[rev-vdW-DF2] a-SiO2 (4.1 OH/nm²), band of the C-H stretch of CH2 bonded to C and N (the 3rd highest in wavenumber of 3 such; one mode per cell) at the reacting site after the step O-H* + SiMe3(NC4H8) → O-SiMe2(NC4H8)* + CH4, lateral cell size 1.5 nm² (remark: not checked against measurements; one small patch, and a learned potential made the glass; the product may have lower forms): out-of-plane IR intensity per cell = 19 km/mol